When a near-interface Si dangling-bond defect (three O neighbors) in the polar-face SiO$_{2}$/4H-SiC stack after substitution of Sb for the undercoordinated atom (depth 4.6 Å in a-SiO$_{2}$ from interface 1, on Si-face 4H-SiC (0001)) is calculated with HISS (remark: one site in one model; shallow levels aren't counted), the charge state of lowest formation energy for E$_{F}$ from E$_{v}$ to E$_{c}$ of 4H-SiC is 0.00 e.